Calculated properties

With r2SCAN meta-GGA, we obtain for KBa2Bi2O7 (I4mm) a σ_abs/V for a small spherical nanoparticle in water at λ = 400–700 nm of 8.5 μm²/μm³ and a σ_abs/V for a small spherical nanoparticle in water at λ = 700–1350 nm of 20 μm²/μm³.
Calculations on BaPt3AuGa (P-6m2) with r2SCAN meta-GGA yield a σ_abs/V for a small spherical nanoparticle in water at λ = 400–700 nm of 20 μm²/μm³ and a σ_abs/V for a small spherical nanoparticle in water at λ = 700–1350 nm of 4.8 μm²/μm³.
With r2SCAN meta-GGA, we obtain for FeNiRh2 (I-4m2) a σ_abs/V for a small spherical nanoparticle in water at λ = 400–700 nm of 9.3 μm²/μm³ and a σ_abs/V for a small spherical nanoparticle in water at λ = 700–1350 nm of 2.6 μm²/μm³.
With r2SCAN meta-GGA, we obtain for BaAgIn2Ge (I4mm) a σ_abs/V for a small spherical nanoparticle in water at λ = 400–700 nm of 12 μm²/μm³ and a σ_abs/V for a small spherical nanoparticle in water at λ = 700–1350 nm of 5.4 μm²/μm³.